[DFT-r2SCAN] Li1 Te2 V1 (P63/mmc), (0001)-plane biaxial strain: +1%: calculated band gap = 0.22 eV
[SCAN] Fr2 I6 K1 Sc1 (Fm-3m): calculated band gap = 2.73 eV
[DFT-HSE06] Au1 La1 O1 S1 (Cmme): calculated band gap = 1.56 eV
[DFT-PBEsol] Mo3W3Pt2 (R32): calculated band gap = 0.00 eV
[DFT-PBEsol] Cd2PbO4 (C2/m): calculated band gap = 0.31 eV [expt.: Cd2PbO4 (amorphous): optical gap 1.8 eV]
[DFT-HSE06] Ba1 Li4 P2 (R-3m), at the lattice parameters of Li4BaAs2: calculated band gap = 1.44 eV
[TASK] Al1 B1 P2 (Pmn21): calculated band gap = 1.20 eV
[DFT-HSE06] Na2LiBrI2 (Cmcm): calculated band gap = 4.83 eV